First-principles data

Crystal, Symmetry, System, Functional, Remark, Result
TiAl, P4/mmm, "randomly placed Al vacancies, 5.9 per 100 lattice sites, or 12% of the Al sites", PBEsol, -, Fermi-level DOS per atom 0.98 states/(eV atom)
quartz (SiO2), P3_221, "Be interstitial defect, in the lowest form on its migration path", r2SCAN, not checked against measurements, "lowest eigenvalue of the elastic dipole tensor in charge state +2, with the Fermi level at the VBM (positive for lattice expansion) -1.2 eV; second-largest principal value of the elastic dipole tensor Pij at q = +2 with the Fermi level at the valence band edge (positive sign for expansion) -0.5 eV; largest principal value of the elastic dipole tensor in charge state +2 with the Fermi level at the VBM (positive for lattice expansion) 0.4 eV"
gas-phase ion-pair formation e⁻ + CuH(hfac) → Cu(hfac)⁺ + H⁻ + e⁻, -, hfac: hexafluoroacetylacetonato, r²SCAN-D4//ωB97X-D3(BJ), not checked against measurements, thermodynamic threshold energy at 0 K 9.81 eV
gaseous Cu(OMe)2, -, name: dimethoxocopper, binary-encounter-Bethe (BEB) theory on Hartree-Fock orbitals with an ωB97M-V threshold, not checked against measurements; its ionization threshold is unsure; Hartree-Fock's electronic state may differ from DFT's, "σ_ion (total, electron impact, 10 eV) 0.105 Å²; σ_ion (total, electron impact, 12 eV) 0.393 Å²; σ_ion (total, electron impact, 15 eV) 1.28 Å²; σ_ion (total, electron impact, 20 eV) 3.32 Å²; σ_ion (total, electron impact, 30 eV) 6.84 Å²; σ_ion (total, electron impact, 50 eV) 10.2 Å²"
the reaction AlH2* → AlH* + H* on Al/Ni-terminated NiAl(110), -, -, RPBE//rev-vdW-DF2, this method puts whole depositions too far uphill, reaction energy with each species adsorbed separately -0.09 eV
reaction Al(CH3CH(CH2)CH3)* → Al* + CH3CH(CH2)CH3* on Al/Sc-terminated Al3Sc(111), -, -, optB88-vdW//rev-vdW-DF2, the same calculation in rev-vdW-DF2 missed its lab check, "intrinsic activation energy of the surface step, from the adsorbed reactant 1.19 eV"
bare Mo(110) slab, -, "reaction MoO2Cl2 → MoO2Cl* + Cl* at a full inhibitor layer of methanesulfonic acid (bound by MeSO3H → CH3SO3* + ½ H2; 5.9 per nm²), less one molecule per cell,, 1.54 nm² cell, gas at 10 Pa", transition-state theory on r²SCAN+rVV10, "not checked against measurements; its electronic state is in doubt; the inhibitors move aside, over an unknown barrier; the product can fall back, so it assumes a further step that takes 1 s; the reference layer relaxed to a lower form; with estimated vibrations", "log₁₀ of the net reaction rate per surface site (s⁻¹) at 250 °C, side reactions ignored -7.1; log₁₀ of the net reaction rate per surface site (s⁻¹) at 400 °C, side reactions ignored -8.7; log₁₀ of the net reaction rate per surface site (s⁻¹) at 550 °C, side reactions ignored -9.7"
Zr5GeSb3, P63/mcm, r2SCAN structure, r²SCAN + Boltzmann transport with a constant relaxation time, this method missed its lab check on Hall coefficients for a constant mean free path, "ordinary Hall effect (OHE) coefficient in a weak a-axis magnetic field at 295 K (negative for electrons) -23.4 ×10⁻¹⁰ m³/C; ordinary weak-field Hall coefficient at 295 K with the field along the c axis (negative for electron-like carriers) -9.47 ×10⁻¹⁰ m³/C; orientation-averaged normal Hall coefficient at 295 K (low field, negative for n-type conduction) -18.8 ×10⁻¹⁰ m³/C"
the gas-phase dissociative ionization e⁻ + NO2 → NO⁺ + O + 2 e⁻, -, -, ωB97M-V//ωB97X-D3(BJ), not checked against measurements, thermodynamic threshold energy at 0 K 12.45 eV
reactant complex of the gas-phase protolysis MoO2Cl2 + (CH3)2NNH2 → MoO2(CH3N(CH3)NH)Cl + HCl, -, singlet, ωB97M-V//ωB97X-D3(BJ), not checked against measurements, relative enthalpy ΔH at 298 K (isolated reactants taken as zero) -88.1 kJ mol⁻¹
amorphous InGaZnO4, -, "reaction In-O + H2O → In-OH + H-O of one molecule with one In-O bond, at one 2.13 Å bond picked for a low transition state, with the attacked In bonded to 5 O, and the leaving O to 1 Ga and 2 In at angles of 94° and 120° to the bond, before the molecule comes", r²SCAN+rVV10, a learned potential made the glass, q_Bader(attacked In) 1.90 e; Bader charge on the leaving O atom -1.28 e
tetragonal Ta2Si, I4/mcm, r2SCAN structure, PBEsol + Boltzmann transport with a constant relaxation time, the same calculation in r2SCAN missed its lab check on Hall coefficients for a constant mean free path, "ordinary Hall effect (OHE) coefficient in a weak a-axis magnetic field at 295 K (negative for electrons) -3.73 ×10⁻¹⁰ m³/C; ordinary weak-field Hall coefficient at 295 K with the field along the c axis (negative for electron-like carriers) -10.6 ×10⁻¹⁰ m³/C; orientation-averaged normal Hall coefficient at 295 K (low field, negative for n-type conduction) -6.03 ×10⁻¹⁰ m³/C"